MACE-MPA-0 (machine-learned potential) run on Ta2WN3 (P-62m) finished: Hill-averaged shear modulus G_H = 76.43 GPa, VRH-averaged elastic modulus E = 213.8 GPa, C11 = 463.3 GPa, C12 = 365.7 GPa, C13 = 255.4 GPa, C33 = 498.4 GPa
LAK run on NiCuAl (I4mm) finished: ρ_0λ within the basal plane = 7.193 10⁻¹⁶ Ω m², c-axis resistivity–mean free path product = 7.741 10⁻¹⁶ Ω m²
PBEsol run on TiAlCu2 (P4mm), constrained to the TiCoCu2 lattice finished: mean nearest-neighbour (NN) spacing = 2.459 angstrom, Al-site bond length averaged over the 10 nearest neighbours = 2.561 angstrom
PBEsol run on Ru4Al3Si (Im-3m) finished: electronic DOS in a window of about ±0.4 eV centered on the Fermi energy = 0.577 states/eV per atom, Hill-averaged shear modulus G_H = 124.0 GPa, VRH-averaged elastic modulus E = 317.1 GPa, highest Gamma-point phonon wavenumber of the calculated cell = 379.3 cm-1, mixing enthalpy with respect to Pm-3m RuAl and Pm-3m RuSi = -39.77 meV per atom, VRH Poisson's ratio = 0.278
PET-OMAD-S (machine-learned potential) run on Al3PAs2 (P3m1) finished: Hill-averaged shear modulus G_H = 37.15 GPa, VRH-averaged elastic modulus E = 95.12 GPa, C11 = 130.0 GPa, C12 = 48.07 GPa, C13 = 38.72 GPa, C33 = 138.2 GPa
PET-OMAD-S (machine-learned potential) run on Al2NbRu3 (P4/mmm) finished: Hill-averaged shear modulus G_H = 115.1 GPa, VRH-averaged elastic modulus E = 293.0 GPa, C11 = 376.7 GPa, C12 = 149.2 GPa, C13 = 123.1 GPa, C33 = 384.8 GPa
PET-OMAD-S (machine-learned potential) run on MgAg2Al (Fm-3m) (remark: without LO-TO splitting) finished: highest phonon wavenumber at q = 0 (without LO–TO splitting) = 247 cm-1
PBEsol run on rock-salt scandium(III) nitride (Fm-3m) finished: formation energy = -2.07 eV per atom; vs lab value: formation enthalpy -313.8 kJ/mol (cubic, 298 K)